{"compound": "low-cristobalite SiO2(101) (single-silanol coverage: 4.9 nm⁻²)", "system": "band of the O-H stretch of weakly hydrogen-bonded OH bonded to Si (the higher in wavenumber of 2 such; 4 modes per cell), 1.6 nm² per periodic cell", "method": "DFT-PBEsol", "remark": "not checked against measurements; rough, from few k-points", "in-plane infrared intensity Ix + Iy per cell [km/mol]": 1500}
{"compound": "Si(100)-(2×1) with the dangling bond of each dimer atom saturated by H", "system": "band of the rock of CH3 bonded to Al (the higher in wavenumber of 2 such; one mode per cell) at the reacting site after the step Si-H* + AlMe3 → Si-AlMe2* + CH4, 1.2 nm² per periodic cell", "method": "r²SCAN+rVV10", "remark": "not checked against measurements; the product may have lower forms", "per-cell infrared absorption intensity for light polarized normal to the surface [km/mol]": 85}
{"compound": "Ru(0001) with no preadsorbed species", "system": "band of the symmetric C-H stretch of CH3 bonded to Si (one mode per cell) at the reacting site after the step SiHMe3 → SiMe3* + H*, 1.0 nm² per periodic cell", "method": "rev-vdW-DF2", "remark": "not checked against measurements; the product may have lower forms", "per-cell infrared absorption intensity for light polarized normal to the surface [km/mol]": 8.6}
{"compound": "InGaZnO4 (amorphous, surface OH: 6.9 nm⁻²)", "system": "band of the O-H stretch of hydrogen-bonded OH bonded to Hf and In (one mode per cell) at the reacting site before the step O-H* + O-HfCl3* → (O)2HfCl2* + HCl (earlier: HfCl4 binds at O-H and loses Cl as HCl), 1.2 nm² per periodic cell", "method": "DFT-PBEsol", "remark": "not checked against measurements; one small patch, and a learned potential made the glass; rough, from few k-points", "in-plane infrared intensity Ix + Iy per cell [km/mol]": 1400}
{"compound": "β-Si3N4(0001) with 6.0 NH2 and 6.0 NH per nm²", "system": "band of the free N-H stretch of hydrogen-bonded NH2 bonded to Hf and Si (the higher in wavenumber of 2 such; one mode per cell) at the reacting site after the step N-HfCl(NH2)2* + NH3 → N-Hf(NH2)3* + HCl (earlier: HfCl4 binds at N-H and loses Cl as HCl, then NH3 replaces the grafted group's Cl with NH2, releasing HCl (twice)), 1.5 nm² cell", "method": "rev-vdW-DF2", "remark": "not checked against measurements; the product may have lower forms", "per-cell infrared absorption intensity for light polarized normal to the surface [km/mol]": 2.7}
{"compound": "hydroxylated monoclinic HfO2(001), with 7.6 bridging OH per nm²", "system": "band of the Mo-O stretch of O bonded to Hf and Mo (one mode per cell) at the reacting site before the step O-H* + O-MoO2Cl* → (O)2MoO2* + HCl (earlier: MoO2Cl2 binds at O-H and loses Cl as HCl), 1.1 nm² cell", "method": "DFT-PBEsol", "remark": "not checked against measurements; rough, from few k-points", "in-plane infrared intensity Ix + Iy per cell [km/mol]": 350}
{"compound": "Mo(110) with no preadsorbed species", "system": "band of the antisymmetric C-H stretch of CH3 bonded to N (2 modes per cell) at the reacting site before the step NMe2* + H* → HNMe2 (earlier: HNMe2 dissociates at a bond to H), 1.1 nm² per periodic cell", "method": "rev-vdW-DF2", "remark": "not checked against measurements", "per-cell infrared absorption intensity for light polarized normal to the surface [km/mol]": 1.1}
{"compound": "Ge(100)-p(2×2) (clean, buckled dimers)", "system": "band of the symmetric C-H stretch of CH3 bonded to N (one mode per cell) at the reacting site after the step SiMe3(NMe2) → SiMe3* + NMe2*, 1.3 nm² per periodic cell", "method": "DFT-PBEsol", "remark": "not checked against measurements; the product may have lower forms", "per-cell infrared absorption intensity for light polarized normal to the surface [km/mol]": 6.6}